First-principles data

| Compound | Symmetry | Case | Method | Remark | Result |
|---|---|---|---|---|---|
| clean (-111) face of HfO₂ in the monoclinic phase | - | W atom (in F4W; bonded to 4 F, and to 2 O of the surface) of the adsorbed product of the step WF5* → WF4* + F* (earlier: WF6 dissociates at its bond to F), adsorbate coverage of 0.76 per nm² | PBEsol ΔSCF on r2SCAN+rVV10 geometries | its lab check passed, but had no case like this; its calibration, in a metal, may not carry over; the product may have lower forms; less sure, as electrons probably drifted into a level that the hole pulls down; less sure for a transition metal in a compound | EB(W 4f7/2) (adsorbate-free surface E_vac = 0, calibrated to one experimental line) 41.18 eV |
| Si-site Al near the boundary between SiO₂ and polar-face 4H-SiC | - | 5.9 Å inside 4H-SiC from interface 1, where its Si face (0001) meets SiO₂, site bonded to 4 C | TASK | one site in one model; the same calculation in HSE06 missed its lab check | thermodynamic charge-state transition energy (0/-1) measured from the valence band top of 4H-SiC 0.24 eV |
| fivefold-coordinated site on the α-AlF₃ (01-12) surface | - | ligand transfer F* + Si(CH3)3(NMe2) → NMe2* + SiF(CH3)3, which hands NMe2 to a top Al atom (originally bonded to 5 F), periodic surface cell, 1.92 nm² in area | rev-vdW-DF2//r2SCAN+rVV10 | not checked against measurements; the product has a lower form | reaction energy from the separated reactants to the separated products 1.04 eV; product desorption energy 1.39 eV |
| amorphous Ga-Zn-O with Ga:Zn = 2:1 | - | O atom (neighbours Ga at 1.85 Å (which has 4 O), Ga at 1.88 Å (4 O), Zn at 1.97 Å (4 O)), defect-free cell from quench 8, reconstructed into a lower-energy geometry, 1 eV spectral smearing, energy scale anchored to the experimental peak of ZnO | LAK with a full core hole on r2SCAN geometries | not checked against measurements; a learned potential made the glass | peak photoabsorption cross section in the single-peaked O K-edge spectrum 1.33 Mb |
| gaseous Zr(vinyl)(NMe2)3 | - | name: tris(dimethylamido)(vinyl)zirconium | ωB97M-V without VV10//ωB97X-D3(BJ) | - | magnitude of the dipole moment 1.60 D |
| HfZrO4 | Pc | F on O's site, on the O site with 1 Hf + 2 Zr neighbours at a mean 2.11 Å, net spin 0 μB at charge +1 and 1 μB at charge 0, in a metastable form at charge +1 | DD-r2SCAN | - | (1+/0) CTL above the VBM 5.64 eV; (1+/0) CTL below the CBM 0.69 eV |
| t-phase HfO₂ (P42/nmc) with 12.5% Ho (cation-site basis) and 3.12% compensating O vacancies (O-site basis) | - | fully relaxed Hf₂₈Ho₄O₆₂ supercell, one special quasi-random structure | DFT-r2SCAN | not checked against measurements; the tetragonal cell is distorted, and is tetragonal only on average | shortest lattice parameter of the pseudocubic cell 5.116 Å; bpc (apc ≤ bpc ≤ cpc) 5.119 Å; maximum pseudocubic lattice parameter 5.142 Å |
| an extra F atom in amorphous Al60Ti40 | - | mean over cells, without zero-point energy | RPBE on rescaled r2SCAN geometries | not checked against measurements; the chain of hops may not join up in DFT; for H in metallic glasses such barriers are mostly above the measured ones; a learned potential made the glass | per-atom activation energy of the permeation coefficient with F₂ gas as the reference state -1.71 eV; activation barrier for diffusion 1.35 eV |
| Al3Sc | Pm-3m | Cd migration by the vacancy mechanism, on Al's site, paired with a vacancy of Al | DFT-r2SCAN | this method missed its lab check | Q at fixed vacancy concentration 1.05 eV |
| alpha-cristobalite SiO₂ (101) surface carrying 4.9 × 10¹⁴ single silanols/cm² | - | band of the C-H stretch of CH3 bonded to N (the higher in wavenumber of 2 such; 4 modes per cell) at the reacting site after the step O-SiMe3* + Sn(NMe2)4 → O-Sn(NMe2)3* + SiMe3(NMe2) (earlier: SiMe3(NMe2) binds at O-H and loses NMe2 as HNMe2), computational cell 1.6 nm² in area | r2SCAN+rVV10 | not checked against measurements; the product may have lower forms | IR intensity per cell with the field normal to the surface 15 km/mol |
| reaction Ti(N(CH3)2)3Cp(g) + SiH3CH3(g) → TiSi(s) + 3 CH3NCH2(g) + 5/2 C2H4(g) + CH4(g) | - | - | r2SCAN+rVV10//rev-vdW-DF2 | this method missed its lab check, putting depositions too far uphill | reaction energy (electronic) 4.26 eV; reaction Gibbs energy at 200 °C with all gaseous species at partial pressures of 1 bar 0.74 eV; reaction Gibbs energy at 300 °C with all gaseous species at partial pressures of 1 bar 0.05 eV; reaction Gibbs energy at 400 °C with all gaseous species at partial pressures of 1 bar -0.64 eV |
| amorphous In-Zn-O with In:Zn = 5:1 | - | O atom (bonded to 3 In and 1 Zn at 2.04 to 2.36 Å), defect-free quenched configuration #4 | LAK on r2SCAN geometries | such values missed their lab check; a learned potential made the glass | electric quadrupole coupling constant C_Q of the O-17 nucleus 1.71 MHz |